DFT results

Formula, System, Theory, Remark, Transition level above valence band of 4H-SiC (0/-1) [eV]
carbon interstitial (C_i) in the vicinity of the SiO2–4H-SiC(11-20) interface, "0.9 Å into the 4H-SiC from interface 1, bonded to 1 C + 2 Si at charge +2, bonded to 1 C + 3 Si at charge -2", TASK, one site in one model; one charge is only metastable; a lower state of another sort isn't counted; the defect moves or rebonds away from this site; the same calculation in HSE06 missed its lab check, 3.31